Simulation summary

* Al1 Cu1 Nd1 [P-62m]: DFT-r2SCAN (remark: 4f moments left out) net spin moment 0.00 μB/atom; vs lab value: saturation moment per atom 0.6 μB (Fe2P type, printed per rare-earth atom)
* Nd1 Te4 Tl1 [P4/nbm]: r²SCAN+rVV10 (remark: 4f moments left out) net spin moment 0.00 μB/atom
* Ba2 Ga1 Ir1 [P21/m]: DFT-r2SCAN net spin moment 0.00 μB/atom
* Cu1 Ru2 Sn3 Zr3 [P-62m]: DFT-r2SCAN net spin moment 0.00 μB/atom
* Cl6 Cs1 Na2 Y1 [P21]: r²SCAN+rVV10 net spin moment 0.00 μB/atom
* Ac1 H1 K1 Sb1 [P4/nmm]: r²SCAN+rVV10 net spin moment 0.00 μB/atom
* Au1 Ba1 Sn1 Sr1 [F-43m]: DFT-r2SCAN net spin moment 0.00 μB/atom
* Cs2 Hg4 Pb1 Pd3 [R-3m]: DFT-r2SCAN net spin moment 0.00 μB/atom
* Be2 Cs1 F5 [P4132]: DFT-r2SCAN net spin moment 0.00 μB/atom
* Pt1 Y1 Zn1 [Pnma]: DFT-r2SCAN net spin moment 0.00 μB/atom
* Ga4 Ge1 Rh5 [R-3m]: DFT-r2SCAN net spin moment 0.00 μB/atom
* Br4 F1 Na2 Sc1 [I4/m]: r²SCAN+rVV10 net spin moment 0.00 μB/atom
* Ge1 O6 Si2 [C2]: DFT-r2SCAN net spin moment 0.00 μB/atom
* BaSe2 [C2/c]: r²SCAN+rVV10 net spin moment 0.00 μB/atom
* Ag2 Cs2 S4 Sn1 [P42/mcm]: DFT-r2SCAN net spin moment 0.00 μB/atom
* Y3Ta2Si3 [P63/mcm]: DFT-r2SCAN (remark: the magnetic order is undecided) net spin moment 0.04 μB/atom